nickel indium antimonide Ni<sub>3</sub>In<sub>2</sub>Sb<sub>2</sub> in C2/m, no. 12
functional: LDA
density of states within about 0.2 eV of the Fermi level: 0.496 states/eV per atom

fcc metallic rhodium
functional: LDA
density of states within about 0.2 eV of the Fermi level: 1.230 states/eV per atom
mean Fermi velocity: 6.378 10⁵ m/s
shear modulus (Hill average): 185.0 GPa
Young's modulus (Hill average): 466.1 GPa
elastic constant C11: 503.9 GPa
elastic constant C12: 232.3 GPa
experiment: shear modulus = 153 GPa, Young's modulus = 386 GPa (293 K, 99% purity), C11 = 413 GPa (fcc, 300 K), C12 = 194 GPa (fcc, 300 K)

Li<sub>2</sub>CdPb intermetallic in P-6m2, no. 187
functional: LDA
density of states within about 0.2 eV of the Fermi level: 0.464 states/eV per atom
mean Fermi velocity: 8.610 10⁵ m/s

AgIn<sub>4</sub>AuSn<sub>4</sub> intermetallic in C2, no. 5, biaxially strained by +1.6% in the (010) plane
functional: PBE
remark: doubtful
density of states within about 0.2 eV of the Fermi level: 0.502 states/eV per atom